First-principles data

According to HSE, Mn_B in cubic boron nitride (charge 0, spin 2, about D2d symmetry, nucleus: B with 4 N at 1.56 Å, 3.62 Å from the atom with the most spin, mean of 6 alike) (remark: the ground state is unsure; in a test radical the isotropic part was over 25% off the all-electron value) has a principal ¹¹B hyperfine coupling constant of smallest magnitude of -0.53 MHz, a boron-11 HFC principal value (second largest in magnitude) of -0.54 MHz, a largest-magnitude principal value of the ¹¹B hyperfine tensor of 1.12 MHz and a core spin-polarisation contribution to the ¹¹B Fermi contact term of 0.00 MHz.